## clean TiN(100) surface, Mo(CO)6 adsorbed on a full inhibitor layer of butanethiol (bound by BuSH → C4H9S* + ½ H2; 5.6 per nm²), less one molecule per cell,, 1.78 nm² cell
transition-state theory on optB88-vdW//r2SCAN+rVV10 results
remark: not checked against measurements; the reference layer relaxed to a lower form; with estimated vibrations
log10 of the rate constant of molecular desorption in s⁻¹ (150 °C): 11.1
log10 of the rate constant of molecular desorption in s⁻¹ (250 °C): 12.1
log10 of the rate constant of molecular desorption in s⁻¹ (350 °C): 12.8

## non-crystalline SiO$_{2}$ with 4.1 surface OH groups per square nanometer, (ethylcyclopentadienyl)(pyrrolyl)ruthenium adsorbed on a full inhibitor layer of (dimethylamino)trimethylsilane (bound by SiMe3(NMe2) + H* → SiC3H9* + C2H7N; 2.8 per nm²), 1.45 nm² cell
transition-state theory on r2SCAN+rVV10 results
remark: not checked against measurements; one patch of a glass that a learned potential made; the slab has a lower form; with estimated vibrations
log10 of the rate constant of molecular desorption in s⁻¹ (150 °C): 11.9

## clean (111) facet of Cu, HfCl4 adsorbed on a full inhibitor layer of benzoic acid (bound by PhCOOH → C7H5O2* + ½ H2; 5.4 per nm²), 1.48 nm² cell
transition-state theory on optB88-vdW//r2SCAN+rVV10 results
remark: not checked against measurements; with estimated vibrations
log10 of the rate constant of molecular desorption in s⁻¹ (150 °C): 11.8
log10 of the rate constant of molecular desorption in s⁻¹ (250 °C): 12.7

## clean (110) facet of W, tris(dimethylamino)silane adsorbed on a full inhibitor layer of butanethiol (bound by BuSH → C4H9S* + ½ H2; 6.1 per nm²), less one molecule per cell,, 1.48 nm² cell
transition-state theory on optB88-vdW//r2SCAN+rVV10 results
remark: not checked against measurements; the reference layer relaxed to a lower form; with estimated vibrations
log10 of the rate constant of molecular desorption in s⁻¹ (150 °C): 10.6
log10 of the rate constant of molecular desorption in s⁻¹ (250 °C): 12.1
log10 of the rate constant of molecular desorption in s⁻¹ (350 °C): 13.1